DFT-r2SCAN predicts that ScFeZn₄ [#216] has a colour CIELAB (L*) of 79, a colour CIELAB (a*) of 1, a colour CIELAB (b*) of 1 and a colour CIELAB (C*) of 1.
r²SCAN+rVV10 gives Ba₃LaLuS₆ [#167] a mean Bader charge (Ba) of 1.49 e, a mean Bader charge (La) of 1.87 e, a mean Bader charge (Lu) of 1.93 e and a mean Bader charge (S) of -1.38 e.
r²SCAN shifted to the HSE06 gap gives CuInZrS3 [P21/m] a refractive index at 589 nm (along a) of 3.24, a refractive index at 589 nm (along b) of 3.68 and a refractive index at 589 nm (perpendicular to the ab plane) of 3.97.
DFT-r2SCAN gives Ca₃Ag₂InAl₆ [#166] a field gradient Vzz (Al) of 0.78 ×10²¹ V/m², a field gradient's asymmetry (Al) of 0.25, a quadrupole coupling size (Al) of 2.75 MHz and a highest NQR line (Al) of 0.815 MHz.
r²SCAN+rVV10 predicts that Sr2PdSb2 [C2/m] has a reflectance (450 nm) of 41 %, a reflectance (550 nm) of 39 %, a reflectance (633 nm) of 41 % and a reflectance (650 nm) of 41 %.
r²SCAN+rVV10 gives CaGeBr [#166] an energy above hull of 34 meV/atom, a cohesive energy of 3.99 eV/atom and a density of 3.95 g/cm³.
DFT-r2SCAN gives Rb₂Cr₂NpS₆ [#12] an energy above hull of 0.0 meV/atom, a cohesive energy of 4.23 eV/atom, a density of 4.24 g/cm³ and a formation energy with spin-orbit coupling of -1.452 eV/atom.
DFT-HSE06 gives CoV(PO₄)₂ [#11] a calculated band gap of 2.14 eV.